Relaxed structures from a DFT study of an N vacancy near the interface of Al2O3 on Al0.25Ga0.75N(0001)

They can include metastable forms and reference structures, such as a clean host or a free molecule. Learned potentials proposed many of the starting structures, and made any amorphous part.

A periodic cell (Al71Ga56H4N74O79, charge -1), relaxed in r2SCAN:
284
Lattice="11.4785 0 0 -0.4415 11.47 0 -0.3357 -0.4538 23.5157" pbc="T T T"
N 3.52 0.897 0.034
N 5.607 3.19 0.015
N 7.868 5.533 0.026
N 8.758 2.392 0.115
N 2.562 4.004 0.141
N 10.975 4.804 0.108
N 0.82 10.101 0.066
N 0.382 1.684 0.192
N 4.727 6.283 0.222
N 6.929 8.612 0.192
N 6.543 0.183 0.332
N 1.758 7.089 0.287
N 10.06 7.862 0.32
N 3.964 9.331 0.271
N 9.127 10.93 0.332
Ga 7.399 3.741 0.631
Ga 2.2 2.183 0.742
Ga 10.5 3.01 0.739
Al 5.199 1.495 0.769
Ga 4.366 4.451 0.814
Ga 1.246 5.259 0.816
Ga 9.595 6.014 0.801
Ga 6.553 6.776 0.787
Ga 2.585 10.633 0.778
Ga 10.97 11.346 0.815
Al 8.294 0.732 0.882
Al 3.509 7.571 0.874
Ga 0.375 8.361 0.86
Ga 8.679 9.101 0.907
Al 5.676 9.858 0.885
N 7.532 3.78 2.56
N 5.195 1.459 2.716
N 2.167 2.168 2.705
N 10.56 2.976 2.685
N 9.655 6.041 2.746
N 6.527 6.813 2.737
N 2.569 10.677 2.731
N 8.241 0.696 2.759
N 4.382 4.45 2.78
N 1.271 5.306 2.76
N 3.421 7.549 2.758
N 0.414 8.315 2.797
N 8.726 9.098 2.821
N 5.664 9.927 2.773
N 10.953 11.373 2.755
Ga 8.776 2.49 3.325
Ga 7.871 5.534 3.328
Al 6.491 0.239 3.383
Al 3.463 0.949 3.361
Ga 0.382 1.7 3.361
Ga 2.581 3.968 3.363
Ga 10.973 4.753 3.375
Ga 4.77 6.247 3.4
Al 1.697 7.045 3.388
Ga 10.084 7.824 3.389
Ga 6.946 8.595 3.419
Ga 3.877 9.364 3.37
Ga 0.82 10.125 3.408
Ga 9.157 10.903 3.399
Ga 5.854 3.259 3.464
N 6.432 0.291 5.284
N 3.324 0.846 5.257
N 0.281 1.706 5.314
N 8.818 2.465 5.282
N 2.454 3.957 5.299
N 10.909 4.713 5.333
N 7.829 5.595 5.277
N 1.655 7.031 5.284
N 10.024 7.851 5.337
N 3.823 9.353 5.319
N 9.13 10.839 5.349
N 4.783 6.181 5.351
N 6.944 8.579 5.368
N 0.797 10.114 5.352
Ga 7.322 3.713 5.655
Ga 8.239 0.709 5.913
Ga 2.055 2.167 5.948
Al 10.494 2.963 5.939
Ga 9.594 6.03 5.912
Al 6.502 6.785 5.901
Ga 3.44 7.516 5.924
Ga 0.334 8.321 5.943
Al 8.703 9.085 5.929
Ga 5.596 9.927 5.923
Al 2.525 10.603 5.937
Ga 11.355 -0.09 5.958
Ga 4.996 1.642 5.972
Ga 4.286 4.217 5.961
Ga 1.199 5.254 5.954
N 7.369 3.681 7.74
N 6.507 6.803 7.792
N 8.73 9.092 7.828
N 2.537 10.591 7.841
N -0.085 -0.059 7.922
N 8.259 0.701 7.88
N 5.12 1.414 7.938
N 2.024 2.217 7.94
N 10.472 2.904 7.852
N 4.223 4.499 7.905
N 1.222 5.22 7.938
N 9.591 6.003 7.858
N 3.412 7.616 7.879
N 0.324 8.304 7.896
N 5.562 9.87 7.874
Al 8.698 2.462 8.403
Ga 5.597 3.225 8.436
Ga 7.799 5.486 8.407
Ga 4.734 6.288 8.412
Ga 6.938 8.607 8.43
Ga 6.479 0.184 8.507
Ga 3.356 0.905 8.536
Al 0.296 1.683 8.54
Al 2.535 3.959 8.501
Ga 10.879 4.715 8.498
Ga 1.66 7.044 8.509
Ga 10.029 7.782 8.5
Al 3.834 9.37 8.475
Ga 0.779 10.085 8.539
Ga 9.165 10.884 8.491
N 8.748 2.481 10.306
N 4.75 6.28 10.342
N 5.588 3.267 10.387
N 2.623 3.97 10.412
N 7.79 5.524 10.383
N 6.92 8.69 10.372
N 3.836 9.411 10.379
N 9.192 10.881 10.445
N 6.452 0.198 10.486
N 3.337 0.881 10.511
N 0.273 1.676 10.497
N 10.855 4.694 10.476
N 1.675 7.024 10.491
N 10.039 7.754 10.453
N 0.828 10.039 10.511
Ga 7.384 3.714 10.91
Ga 1.21 5.196 10.892
Ga 6.49 6.855 10.943
Ga 8.267 0.699 11.044
Ga 5.105 1.509 11.023
Al 10.427 2.929 11.028
Al 4.363 4.559 10.978
Ga 3.479 7.592 10.978
Ga 8.726 9.104 10.992
Al 5.582 9.9 10.99
Ga 2.055 2.221 11.074
Ga 0.317 8.25 11.14
Al 2.532 10.59 11.125
Ga -0.084 -0.188 11.184
Ga 9.512 6 11.151
H 8.356 0.767 12.579
O 4.723 4.758 12.747
O 1.148 4.987 12.725
O 6.589 7.327 12.72
O 5.334 9.89 12.735
O 7.33 3.372 12.752
O 3.858 7.472 12.787
O 9.053 8.96 12.821
O 4.725 2.019 12.859
O 10.392 2.974 12.862
O 2.583 10.773 12.927
O 1.855 2.416 13
O 8.994 6.101 12.999
O -0.258 10.725 12.995
O 0.221 7.876 13.052
Al 8.148 7.638 13.545
Al 5.683 3.388 13.62
Al 8.753 2.839 13.74
Al 0.501 3.555 13.663
Al 5.314 8.273 13.694
Al 3.975 6.02 13.804
Al 0.826 6.372 13.783
Al 4.169 10.719 13.834
Al 10.563 9.188 13.941
Al 3.31 2.171 13.991
Al 1.135 11.156 14.189
O 8.681 1.275 14.632
O -0.373 5.355 14.604
O 2.393 6.168 14.659
O 5.538 0.389 14.822
O 4.134 3.549 14.847
Al 9.325 5.696 14.787
O 6.96 8.547 14.754
O 5.096 6.757 14.92
O 4.242 9.292 14.872
O 3.086 0.704 15.013
O 9.022 3.941 15.05
O 9.595 7.595 14.983
O 0.431 0.801 15.058
O 6.673 2.908 15.087
O 0.754 9.654 15.128
O 9.47 10.187 15.121
Al 10.161 0.441 15.261
Al 7.036 1.083 15.438
O 0.849 3.352 15.398
O 7.52 5.84 15.521
Al 7.997 9.534 15.843
Al 6.506 7.221 16.008
Al 7.497 4.129 16.183
Al -0.119 4.738 16.331
Al 4.503 0.756 16.36
Al 2.349 6.35 16.429
O 7.261 11.001 16.413
Al 0.554 1.923 16.552
Al 4.353 3.87 16.588
Al 4.03 9.027 16.563
O 2.513 8.1 16.739
O 10.309 1.274 16.785
O 9.743 5.69 16.818
Al 0.995 9.123 16.778
O 0.737 6.133 16.895
Al 9.652 7.473 16.904
O 6.15 1.338 17.042
O 7.986 8.159 16.98
O 3.821 2.275 17.142
O 5.935 4.423 17.235
O 5.313 7.943 17.221
O 3.274 5.122 17.291
O 10.812 8.781 17.297
O 3.955 10.66 17.3
O -0.207 3.405 17.549
O 8.491 3.7 17.668
Al 7.165 0.291 17.936
O 1.507 1.317 17.987
Al 9.616 2.385 17.954
O 1.578 9.812 18.366
Al 9.088 5.25 18.555
O 8.491 1.108 18.652
Al 3.297 2.246 18.832
O 9.736 7.124 18.861
Al 5.073 7.584 18.945
Al 10.282 9.202 18.978
Al 1.531 -0.078 19.104
Al 5.899 4.552 19.063
O 5.904 10.711 19.095
O 2.116 3.595 19.199
Al 2.935 5.223 19.25
O 8.684 10.018 19.189
Al 4.089 10.572 19.222
O -0.622 10.917 19.187
Al 0.29 3.363 19.334
O 4.655 5.922 19.299
O 3.748 8.734 19.26
O 1.701 6.565 19.363
O 3.409 0.53 19.467
O 10.564 2.062 19.483
O 4.801 3.194 19.535
O 10.658 4.847 19.485
Al 1.954 8.37 19.531
Al 9.855 0.386 19.555
O 7.539 5.139 19.567
Al -0.17 6.575 19.688
Al 7.115 9.609 19.725
O 6.494 8.02 19.809
O 0.132 8.428 19.95
O 1.596 -0.335 21.026
O 6.731 2.003 21.198
O 0.564 3.532 21.218
O 3.055 5.037 21.179
O 3.989 10.529 21.198
O 9.304 0.521 21.275
O 3.409 2.205 21.424
Al 5.243 2.855 21.436
O 5.805 4.688 21.407
O 2.058 8.593 21.351
O 8.948 3.778 21.456
Al 7.606 5.07 21.508
O 10.826 6.293 21.452
O 7.243 9.686 21.494
Al 3.195 0.381 21.573
O 8.033 6.872 21.586
O 4.826 7.555 21.606
O 10.033 9.21 21.611
Al 0.485 9.528 21.638
Al 8.354 2.039 21.746
Al 10.607 4.47 21.716
Al 2.252 3.558 21.778
Al 6.629 8.004 21.765
Al 4.476 5.807 21.873
Al 3.677 8.921 21.924
Al 9.643 7.472 22.012
Al 8.755 10.402 22.033
H 0.049 1.198 22.687
H 6.215 -0.282 22.821
H 1.395 6.661 22.781

A periodic cell (Al71Ga56H4N74O79, net moment 1 μB), relaxed in r2SCAN:
284
Lattice="11.4785 0 0 -0.4415 11.47 0 -0.3357 -0.4538 23.5157" pbc="T T T"
N 3.505 0.892 0.03
N 5.591 3.184 0.038
N 8.735 2.398 0.139
N 2.545 4.003 0.136
N 10.959 4.801 0.109
N 7.852 5.513 0.055
N 0.808 10.096 0.065
N 0.365 1.684 0.193
N 4.716 6.285 0.22
N 6.921 8.603 0.192
N 6.534 0.176 0.332
N 1.744 7.086 0.283
N 10.047 7.853 0.325
N 3.953 9.329 0.265
N 9.116 10.927 0.332
Al 5.182 1.479 0.747
Ga 2.186 2.18 0.729
Ga 10.485 3.01 0.74
Ga 7.369 3.73 0.658
Ga 4.342 4.456 0.79
Ga 1.228 5.258 0.806
Ga 9.582 6.008 0.803
Ga 6.544 6.771 0.785
Ga 2.571 10.627 0.767
Ga 10.96 11.343 0.808
Al 8.286 0.726 0.882
Al 3.494 7.573 0.86
Ga 0.361 8.358 0.854
Ga 8.67 9.097 0.903
Al 5.667 9.848 0.873
N 7.457 3.752 2.638
N 5.179 1.435 2.71
N 2.153 2.168 2.701
N 10.532 2.974 2.693
N 6.52 6.808 2.74
N 3.406 7.553 2.748
N 2.557 10.673 2.727
N 8.236 0.69 2.762
N 4.347 4.466 2.769
N 1.252 5.304 2.758
N 9.63 6.027 2.756
N 0.4 8.31 2.795
N 8.721 9.095 2.819
N 5.657 9.914 2.763
N 10.946 11.372 2.752
Al 3.441 0.94 3.347
Ga 8.757 2.479 3.338
Ga 2.553 3.969 3.348
Ga 7.85 5.526 3.341
Al 6.495 0.212 3.363
Ga 0.367 1.698 3.354
Ga 5.738 3.225 3.383
Ga 10.958 4.75 3.375
Ga 4.758 6.269 3.374
Al 1.685 7.045 3.38
Ga 10.073 7.816 3.383
Ga 6.945 8.591 3.411
Ga 3.868 9.364 3.357
Ga 0.809 10.12 3.4
Ga 9.157 10.896 3.394
N 6.465 0.254 5.265
N 3.357 0.871 5.253
N 0.29 1.713 5.312
N 8.796 2.47 5.296
N 2.497 3.96 5.294
N 10.918 4.708 5.336
N 7.817 5.573 5.293
N 4.789 6.228 5.331
N 1.657 7.031 5.278
N 10.025 7.844 5.334
N 3.828 9.365 5.309
N 0.807 10.12 5.346
N 9.144 10.84 5.346
N 6.958 8.574 5.362
Ga 7.38 3.731 5.793
Ga 8.259 0.693 5.923
Ga 5.076 1.539 5.931
Ga 2.068 2.176 5.948
Al 10.499 2.961 5.945
Ga 4.3 4.362 5.915
Ga 9.604 6.03 5.918
Al 6.512 6.799 5.907
Ga 3.429 7.543 5.921
Ga 0.337 8.324 5.94
Al 8.715 9.086 5.93
Ga 5.607 9.901 5.921
Al 2.534 10.612 5.932
Ga 11.367 -0.087 5.96
Ga 1.208 5.256 5.954
N 7.4 3.69 7.793
N 6.52 6.807 7.793
N 8.74 9.095 7.826
N 2.552 10.599 7.832
N -0.073 -0.055 7.92
N 8.271 0.703 7.881
N 5.14 1.437 7.885
N 2.039 2.221 7.929
N 10.484 2.904 7.854
N 4.252 4.491 7.856
N 1.239 5.221 7.93
N 9.604 6.007 7.86
N 3.422 7.617 7.871
N 0.335 8.309 7.889
N 5.572 9.876 7.867
Al 8.725 2.453 8.434
Ga 5.614 3.231 8.445
Ga 7.82 5.509 8.439
Ga 4.748 6.295 8.413
Ga 6.95 8.615 8.437
Ga 6.491 0.189 8.504
Ga 3.372 0.914 8.523
Al 0.311 1.684 8.544
Al 2.553 3.961 8.489
Ga 10.894 4.717 8.505
Ga 1.669 7.048 8.51
Ga 10.043 7.789 8.506
Al 3.844 9.374 8.474
Ga 0.792 10.09 8.539
Ga 9.18 10.883 8.498
N 8.761 2.475 10.324
N 4.758 6.277 10.334
N 5.597 3.269 10.381
N 2.641 3.975 10.397
N 7.801 5.529 10.397
N 6.928 8.694 10.373
N 3.845 9.412 10.372
N 9.201 10.883 10.447
N 6.453 0.203 10.47
N 3.353 0.886 10.492
N 0.288 1.679 10.495
N 10.867 4.695 10.477
N 1.684 7.027 10.484
N 10.05 7.757 10.453
N 0.838 10.043 10.506
Ga 7.396 3.715 10.919
Ga 1.225 5.198 10.892
Ga 5.114 1.511 11.031
Al 10.443 2.93 11.039
Al 4.374 4.561 10.986
Ga 6.496 6.86 10.952
Ga 3.487 7.595 10.977
Ga 8.736 9.106 11
Al 5.588 9.904 10.991
Ga 8.271 0.692 11.055
Ga 2.069 2.226 11.072
Ga 0.328 8.253 11.145
Al 2.542 10.594 11.119
Ga -0.073 -0.186 11.188
Ga 9.527 6.005 11.164
H 8.322 0.727 12.589
O 4.736 4.762 12.747
O 1.161 4.991 12.722
O 6.596 7.334 12.722
O 5.336 9.899 12.732
O 7.336 3.37 12.753
O 3.868 7.473 12.781
O 9.062 8.958 12.823
O 4.731 2.023 12.853
O 10.4 2.975 12.867
O 2.588 10.779 12.916
O 1.863 2.422 12.993
O 9.001 6.102 13.002
O 0.229 7.875 13.048
O -0.251 10.726 12.993
Al 5.689 3.388 13.626
Al 8.154 7.64 13.553
Al 8.759 2.844 13.748
Al 0.507 3.564 13.67
Al 5.32 8.283 13.697
Al 3.984 6.026 13.804
Al 0.835 6.374 13.785
Al 4.169 10.728 13.835
Al 10.57 9.188 13.948
Al 3.314 2.171 13.99
Al 1.14 11.155 14.189
O 8.689 1.275 14.628
O -0.364 5.348 14.598
O 2.402 6.17 14.658
O 5.546 0.395 14.82
O 4.141 3.548 14.842
Al 9.333 5.697 14.792
O 6.965 8.553 14.755
O 5.102 6.765 14.919
O 4.244 9.299 14.869
O 3.097 0.695 15.002
O 9.603 7.595 14.984
O 0.439 0.8 15.063
O 6.684 2.91 15.087
O 9.03 3.944 15.055
O 0.753 9.649 15.124
O 9.475 10.188 15.122
Al 10.167 0.442 15.264
Al 7.045 1.083 15.44
O 0.859 3.353 15.403
O 7.525 5.845 15.52
Al 8.001 9.539 15.846
Al 6.511 7.226 16.011
Al 7.501 4.133 16.183
Al -0.114 4.74 16.333
Al 4.512 0.756 16.357
Al 2.354 6.354 16.427
O 7.267 11.007 16.416
Al 0.556 1.927 16.556
Al 4.351 3.871 16.585
Al 4.032 9.03 16.56
O 2.516 8.102 16.74
O 10.312 1.278 16.787
O 9.747 5.69 16.819
Al 0.995 9.12 16.777
O 0.738 6.143 16.884
Al 9.653 7.473 16.906
O 6.152 1.341 17.042
O 7.99 8.163 16.981
O 3.819 2.274 17.132
O 5.933 4.426 17.228
O 5.314 7.946 17.223
O 3.27 5.12 17.293
O 10.811 8.781 17.3
O 3.955 10.662 17.3
O -0.205 3.41 17.554
O 8.489 3.702 17.671
Al 7.163 0.293 17.939
O 1.515 1.325 17.996
Al 9.613 2.386 17.956
O 1.574 9.812 18.367
Al 9.082 5.25 18.558
O 8.488 1.11 18.658
Al 3.273 2.238 18.813
O 9.73 7.12 18.865
Al 5.069 7.583 18.945
Al 10.278 9.207 18.977
Al 1.525 -0.08 19.106
Al 5.892 4.549 19.05
O 5.902 10.71 19.096
O 2.11 3.594 19.21
Al 2.928 5.224 19.248
O 8.682 10.02 19.205
Al 4.086 10.572 19.219
O -0.628 10.922 19.186
Al 0.283 3.363 19.338
O 4.651 5.92 19.305
O 3.746 8.733 19.267
O 1.691 6.565 19.363
O 3.404 0.531 19.475
O 10.56 2.063 19.486
O 4.792 3.192 19.53
O 10.647 4.843 19.501
Al 1.949 8.369 19.529
Al 9.85 0.39 19.563
O 7.529 5.131 19.572
Al -0.177 6.577 19.693
Al 7.109 9.606 19.726
O 6.493 8.014 19.812
O 0.123 8.432 19.955
O 1.587 -0.339 21.027
O 6.714 1.991 21.218
O 0.552 3.526 21.223
O 3.044 5.039 21.181
O 3.986 10.53 21.201
O 9.295 0.525 21.288
O 3.407 2.205 21.435
Al 5.227 2.853 21.416
O 5.794 4.679 21.424
O 2.05 8.589 21.352
O 8.933 3.77 21.468
Al 7.591 5.056 21.508
O 10.821 6.293 21.459
O 7.232 9.681 21.499
Al 3.188 0.379 21.559
O 8.02 6.854 21.601
O 4.82 7.554 21.609
O 10.022 9.203 21.62
Al 0.475 9.522 21.631
Al 10.594 4.468 21.706
Al 8.337 2.037 21.759
Al 2.243 3.556 21.766
Al 6.622 7.997 21.76
Al 4.468 5.808 21.865
Al 3.671 8.921 21.914
Al 9.631 7.465 22.014
Al 8.745 10.398 22.03
H 0.027 1.202 22.687
H 6.213 -0.29 22.821
H 1.378 6.657 22.778

A periodic cell (Al71Ga56H4N74O79, charge +1), relaxed in r2SCAN:
284
Lattice="11.4785 0 0 -0.4415 11.47 0 -0.3357 -0.4538 23.5157" pbc="T T T"
N 3.489 0.884 0.014
N 2.521 3.996 0.117
N 10.938 4.786 0.116
N 7.843 5.5 0.066
N 0.797 10.088 0.067
N 0.363 1.677 0.209
N 8.729 2.388 0.159
N 4.705 6.299 0.204
N 6.92 8.582 0.194
N 6.542 0.138 0.325
N 1.731 7.076 0.287
N 10.037 7.842 0.328
N 3.948 9.331 0.261
N 9.113 10.919 0.339
N 5.6 3.161 0.599
Ga 2.185 2.174 0.741
Ga 7.431 3.738 0.714
Al 5.16 1.369 0.766
Ga 10.483 2.996 0.763
Ga 4.264 4.519 0.788
Ga 1.205 5.251 0.813
Ga 9.572 6.005 0.82
Ga 6.538 6.76 0.796
Ga 2.556 10.616 0.768
Ga 10.954 11.334 0.818
Al 8.282 0.71 0.899
Al 3.479 7.581 0.857
Ga 0.349 8.35 0.859
Ga 8.665 9.088 0.91
Al 5.668 9.818 0.879
N 5.151 1.302 2.723
N 2.158 2.162 2.715
N 10.516 2.959 2.718
Ga 5.633 3.173 2.738
N 7.461 3.736 2.747
N 3.397 7.556 2.745
N 2.542 10.66 2.733
N 8.234 0.678 2.778
N 4.269 4.525 2.778
N 1.232 5.293 2.767
N 9.608 6.011 2.776
N 6.519 6.786 2.751
N 0.39 8.298 2.8
N 8.722 9.084 2.826
N 5.663 9.879 2.767
N 10.946 11.365 2.76
Al 6.508 0.162 3.381
Al 3.429 0.915 3.374
Ga 0.365 1.689 3.367
Ga 8.746 2.458 3.394
Ga 2.532 3.966 3.379
Ga 10.944 4.74 3.392
Ga 7.834 5.508 3.396
Ga 4.751 6.289 3.388
Al 1.68 7.037 3.384
Ga 10.068 7.801 3.395
Ga 6.952 8.569 3.421
Ga 3.865 9.36 3.361
Ga 0.802 10.105 3.408
Ga 9.162 10.883 3.405
N 6.517 0.204 5.273
N 3.42 0.908 5.284
N 0.305 1.718 5.325
N 8.759 2.475 5.346
N 2.571 3.958 5.325
N 7.796 5.526 5.342
N 4.806 6.281 5.338
N 1.668 7.025 5.281
N 10.031 7.827 5.345
N 3.842 9.375 5.312
N 10.936 4.696 5.353
N 6.985 8.561 5.371
N 0.832 10.124 5.354
N 9.17 10.833 5.357
Ga 5.191 1.493 5.92
Ga 7.362 3.716 5.944
Ga 4.373 4.447 5.908
Ga 9.611 6.012 5.941
Al 6.531 6.804 5.936
Ga 3.428 7.564 5.934
Ga 0.349 8.32 5.948
Al 8.735 9.079 5.946
Ga 5.627 9.871 5.937
Al 2.56 10.627 5.945
Ga 11.39 -0.09 5.975
Ga 8.29 0.671 5.955
Ga 2.09 2.183 5.971
Al 10.499 2.957 5.97
Ga 1.235 5.249 5.97
N 4.281 4.484 7.846
N 6.539 6.807 7.815
N 8.757 9.094 7.838
N 2.572 10.603 7.839
N -0.055 -0.056 7.929
N 8.292 0.699 7.904
N 5.166 1.451 7.867
N 2.059 2.222 7.939
N 10.502 2.9 7.874
N 7.437 3.694 7.89
N 1.258 5.22 7.938
N 9.623 6.006 7.877
N 3.436 7.617 7.878
N 0.352 8.31 7.893
N 5.588 9.874 7.877
Ga 4.763 6.297 8.424
Ga 6.508 0.188 8.515
Ga 3.398 0.917 8.522
Al 8.755 2.441 8.479
Ga 5.633 3.232 8.475
Al 2.577 3.963 8.491
Ga 10.913 4.715 8.521
Ga 7.845 5.524 8.482
Ga 1.682 7.049 8.52
Ga 10.062 7.79 8.518
Ga 6.968 8.617 8.458
Al 3.86 9.372 8.485
Ga 0.81 10.09 8.547
Ga 9.2 10.877 8.518
Al 0.332 1.681 8.558
N 4.771 6.277 10.339
N 8.784 2.463 10.36
N 5.613 3.267 10.399
N 2.661 3.976 10.398
N 7.818 5.535 10.427
N 6.942 8.694 10.388
N 3.859 9.409 10.376
N 6.465 0.201 10.473
N 3.375 0.886 10.489
N 0.308 1.677 10.503
N 10.884 4.694 10.489
N 1.697 7.027 10.49
N 10.067 7.759 10.462
N 0.852 10.043 10.509
N 9.218 10.88 10.461
Ga 7.417 3.715 10.928
Ga 1.244 5.198 10.898
Ga 5.131 1.507 11.04
Al 4.389 4.562 10.993
Ga 6.505 6.86 10.968
Ga 3.498 7.594 10.985
Ga 8.751 9.104 11.013
Al 5.599 9.903 10.999
Ga 8.284 0.68 11.078
Ga 2.09 2.225 11.07
Al 10.467 2.927 11.053
Al 2.555 10.593 11.115
Ga -0.057 -0.188 11.197
Ga 9.549 6.01 11.177
Ga 0.344 8.256 11.153
H 8.311 0.688 12.612
O 4.764 4.772 12.744
O 1.182 4.992 12.729
O 6.594 7.334 12.735
O 5.336 9.899 12.736
O 7.356 3.369 12.759
O 3.87 7.469 12.788
O 9.065 8.956 12.835
O 4.747 2.021 12.855
O 10.423 2.976 12.877
O 2.587 10.772 12.906
O 1.876 2.421 12.992
O 9.016 6.113 13.006
O -0.248 10.724 13.002
O 0.242 7.879 13.052
Al 5.704 3.394 13.615
Al 8.151 7.641 13.562
Al 8.782 2.849 13.746
Al 0.529 3.565 13.67
Al 5.317 8.287 13.701
Al 3.995 6.02 13.81
Al 0.852 6.38 13.785
Al 4.164 10.732 13.831
Al 3.328 2.167 13.98
Al 10.572 9.181 13.958
Al 1.144 11.148 14.186
O 8.701 1.286 14.631
O -0.347 5.363 14.606
O 2.412 6.173 14.668
O 5.565 0.39 14.81
O 4.138 3.568 14.811
Al 9.355 5.713 14.78
O 6.964 8.564 14.76
O 5.103 6.768 14.929
O 4.235 9.303 14.869
O 3.115 0.676 14.977
O 9.625 7.607 14.99
O 0.444 0.798 15.071
O 6.689 2.916 15.083
O 9.049 3.956 15.05
O 0.757 9.65 15.133
O 9.477 10.188 15.13
Al 10.17 0.438 15.264
Al 7.054 1.094 15.434
O 0.86 3.355 15.408
O 7.551 5.871 15.485
Al 7.999 9.547 15.85
Al 6.515 7.232 16.006
Al 7.523 4.155 16.142
Al 4.528 0.743 16.327
Al -0.114 4.745 16.335
Al 2.353 6.356 16.432
O 7.273 11.019 16.42
Al 0.535 1.932 16.541
Al 4.351 3.879 16.545
Al 4.028 9.032 16.557
O 10.305 1.274 16.795
O 9.749 5.699 16.828
O 2.514 8.104 16.758
Al 0.993 9.126 16.786
O 0.744 6.133 16.909
Al 9.657 7.483 16.901
O 6.144 1.348 17.037
O 3.8 2.27 17.045
O 7.993 8.166 16.983
O 5.935 4.49 17.137
O 5.317 7.961 17.223
O 3.268 5.108 17.292
O 10.813 8.786 17.316
O 3.945 10.669 17.299
O -0.214 3.409 17.556
O 8.473 3.714 17.662
Al 7.156 0.299 17.933
O 1.522 1.317 17.984
Al 9.598 2.392 17.954
O 1.574 9.822 18.38
Al 9.075 5.263 18.552
O 8.465 1.13 18.671
Al 3.124 2.19 18.654
Al 5.898 4.625 18.922
O 9.723 7.128 18.879
Al 5.067 7.609 18.943
Al 10.261 9.201 18.99
Al 1.504 -0.092 19.128
O 5.89 10.726 19.099
O 2.092 3.58 19.2
Al 2.927 5.217 19.224
O 8.667 10.033 19.211
Al 4.072 10.586 19.21
O -0.643 10.924 19.204
Al 0.256 3.376 19.344
O 4.654 5.939 19.287
O 3.741 8.745 19.273
O 4.795 3.244 19.353
O 1.689 6.56 19.371
O 3.397 0.57 19.477
O 10.554 2.06 19.485
O 10.625 4.843 19.509
Al 1.946 8.367 19.533
Al 9.828 0.394 19.569
O 7.501 5.137 19.561
Al -0.182 6.578 19.701
Al 7.095 9.62 19.734
O 6.494 8.023 19.811
O 0.121 8.434 19.964
O 1.593 -0.325 21.031
Al 5.198 2.882 21.056
O 0.55 3.528 21.222
O 3.05 5.029 21.15
O 3.983 10.54 21.189
O 9.254 0.528 21.294
O 6.635 1.99 21.306
O 5.757 4.62 21.448
O 2.048 8.596 21.353
O 3.512 2.249 21.47
O 8.902 3.753 21.465
Al 7.563 5.036 21.51
O 10.81 6.282 21.466
O 7.219 9.678 21.508
Al 3.208 0.395 21.552
O 8.003 6.829 21.605
O 4.817 7.55 21.601
O 10.007 9.195 21.62
Al 0.471 9.522 21.633
Al 10.575 4.456 21.712
Al 8.295 2.029 21.781
Al 2.249 3.558 21.753
Al 6.618 7.99 21.759
Al 4.459 5.805 21.854
Al 3.671 8.927 21.907
Al 9.616 7.453 22.015
Al 8.735 10.394 22.036
H 0.024 1.202 22.703
H 6.233 -0.334 22.815
H 1.359 6.646 22.782
